formula & symmetry & system & theory & remark & result \\
\hline
low quartz (O$_2$Si) & - & vacancy–vacancy complex (V$_{O}$–V$_{Si}$), charge -1, spin 1/2, about C1 symmetry, nucleus: Si with 4 O at 1.60 to 1.62 Å, 6.52 Å from the atom with the most spin & HSE06 & the isotropic part lacks core polarization & ²⁹Si principal hyperfine coupling constant (smallest in magnitude) -1.11 MHz; intermediate-magnitude principal value of the ²⁹Si hyperfine tensor -1.19 MHz; largest-magnitude principal value of the ²⁹Si hyperfine tensor -2.42 MHz \\
HfO$_2$/SiO$_2$ on strained Si$_{0.75}$Ge$_{0.25}$(001) with the in-plane lattice constant of Si & - & Si atom (bonded to 1 H at 1.47 Å, 2 Ge at 2.36 Å and 1 Si at 2.40 Å; 0.6 Å into the Si0.75Ge0.25 from the Si0.75Ge0.25/SiO2 interface at the channel's lower face) in a stack & r²SCAN ΔSCF on HSE06 geometries & atoms' shifts narrowly missed their lab check; one small model of the interface; the alloy is an ordered stand-in; the frozen core made Si's shifts 12% too large in test molecules & core-level shift (CLS) of Si 2p from its mean binding energy at interior sites of the Si$_{0.75}$Ge$_{0.25}$ 0.02 eV \\
GaN(0001), with three F for every four top Ga atoms & - & reaction Ga(CH3)2* + F* + Al(CH3)3(g) → Ga(CH3)3* + AlF(CH3)2(g) at a top Ga atom (originally bonded to 3 N and 3 F), 1.40 nm² cell & ωB97M-V//r²SCAN+rVV10 & not checked against measurements; a state may be metastable; the polar slab has an unscreened field & ΔE of ligand uptake -0.38 eV \\
gas-phase reaction WCl5 + cyclo[OSiH2OSiH2] → W(OSiH2OSiH2Cl)Cl4 & - & second reactant: a molecular model of a siloxane ring of two Si; surface modeled: silica & transition-state theory with Eckart tunneling on PBE0-D3(BJ)//ωB97X-D3(BJ) & not checked against measurements; overstated, as the saddle lies below the reactants; strong spin-orbit coupling is left out & log₁₀ of the rate coefficient in cm³ molecule⁻¹ s⁻¹ at 100 °C in the high-pressure limit -9.6; log₁₀ of the rate coefficient in cm³ molecule⁻¹ s⁻¹ at 200 °C in the high-pressure limit -9.6; log₁₀ of the rate coefficient in cm³ molecule⁻¹ s⁻¹ at 300 °C in the high-pressure limit -9.9; log₁₀ of the rate coefficient in cm³ molecule⁻¹ s⁻¹ at 400 °C in the high-pressure limit -10.4 \\
amorphous gallium zinc oxide with an atomic Ga:Zn ratio of 1:5 & - & O atom (bonded to 4 Zn; 3.07 Å from the defect) at interstitial H (charge -1; as H on metal; nearest metals Zn at 1.7 Å, Zn at 1.8 Å, Zn at 2.6 Å, Zn at 3.3 Å and Zn at 3.3 Å) & r²SCAN & not checked against measurements; a learned potential made the glass; usually not the lowest form at this charge; without the cell's charged background, about 0.2 eV higher per unit of positive charge; with the core hole its sign may differ & O 1s XPS binding energy shift (initial-state approximation) referenced to the mean of all O sites in the defect-free film 0.08 eV; O 1s BE shift (initial state only, same atom, defective minus pristine) -0.09 eV \\
reaction 2 Rh(CH2CHCH2)3(g) + 9 AlH3(N(CH3)3)(g) → Rh2Al9(s) + 9 N(CH3)3(g) + 9 C2H4(g) + 21/2 H2(g) & - & - & ωB97M-V with measured sublimation enthalpies and rev-vdW-DF2's formation energy of the solid & this method missed its lab check & reaction enthalpy ΔH at T = 298 K -5.15 eV \\
zinc-blende Al$_{0.75}$Sc$_{0.25}$N doped with 6.25% Ca on the cation sublattice and compensated by 2.08% vacancies on the N sublattice & - & fully relaxed Al$_{33}$Sc$_{12}$Ca$_3$N$_{47}$ supercell, one special quasi-random structure & r²SCAN & not checked against measurements & energy relative to the wurtzite-type (B4) structure 132.3 meV per formula unit \\
Al$_2$Cu & I4/mcm & Fe at the Al position & r²SCAN & - & Ω$_{rel}$ (supercell size: 192 sites) -4.2 Å3; minimum interatomic distance between the defect atom and Al 2.56 Å; off-centre displacement of the Fe defect atom from its site 0.10 Å; Q$_{Bader}$(Fe), defect atom -0.13 e; Fe defect site moment along the supercell's total magnetic moment 2.88 μ_B \\